Computed values

1. cubic Cd4Te3Se(110) slab (space group No. 215), outermost layer Cd, subsurface 2 Te, from the bulk band edges: HSE06 ionization potential 5.87 eV
2. monoclinic vanadium tetraphosphide(010) slab (space group No. 15), outermost layer 2 P, subsurface 2 P and V, from the bulk band edges: HSE06 ionization potential 5.28 eV
3. cubic Mg6Bi2PN(100) slab (space group No. 225), outermost layer a half-occupied layer of Bi, subsurface Mg, from the bulk band edges: r2SCAN ionization potential 4.35 eV
4. monoclinic ammonium metaarsenite(10-2) slab (space group No. 14), outermost layer H, subsurface N, from the bulk band edges: HSE06 ionization potential 5.36 eV
5. trigonal Mg2ZnSb2(01-11) slab (space group No. 156), outermost layer Sb, subsurface Zn, from the bulk band edges: r2SCAN ionization potential 5.15 eV
6. orthorhombic K2CdPb(001) slab (space group No. 63), outermost layer a half-occupied layer of Cd, subsurface K2Pb, from the bulk band edges: HSE06 ionization potential 3.04 eV
7. SrAl2O4 (space group C2), (001) surface, ending in O over Sr, from the bulk band edges: HSE06 ionization potential 6.76 eV
8. La2TeF4 (space group R-3m), (10-14) surface, ending in F over F and La, from the bulk band edges: HSE06 ionization potential 5.16 eV
9. KCr5S8 (space group C2/m), (010) surface, ending in KCr5S8 over KCr5S8, from the bulk band edges: r2SCAN ionization potential 5.37 eV
10. monoclinic Er(OH)2Cl(001) slab (space group No. 11), outermost layer Cl, subsurface H, from the bulk band edges: HSE06 (remark: 4f levels left out) ionization potential 8.31 eV
11. LaCuOS (space group P4/nmm), (101) surface, ending in S over CuO, from the bulk band edges: HSE06 ionization potential 5.07 eV
12. LiDyP4O12 (space group C2/c), (110) surface, ending in half a plane of P2O4 over O, from the bulk band edges: r2SCAN (remark: 4f levels left out) ionization potential 8.63 eV
13. Cd4SeS3 (space group R3m), (10-116) surface, ending in Cd4SeS3 over Cd4SeS3, from the bulk band edges: HSE06 ionization potential 6.29 eV
14. pekovite (SrSi2B2O8), (100)-oriented surface, outermost layer O (out of 3 O), subsurface 2 B, 2 O (out of 3 O), 2 O, Sr, 2 O, 2 Si, O, O, 2 Si, 2 O, Sr, 2 O and 3 O, from the bulk band edges: HSE06 ionization potential 7.92 eV
15. cubic Zn4B6O12S(110) slab (space group No. 217), outermost layer a half-occupied layer of B, subsurface 2 O, from the bulk band edges: HSE06 ionization potential 9.33 eV
16. hexagonal LaAgO2(10-11) slab (space group No. 194), outermost layer a half-occupied layer of La, subsurface O, from the bulk band edges: HSE06 ionization potential 4.63 eV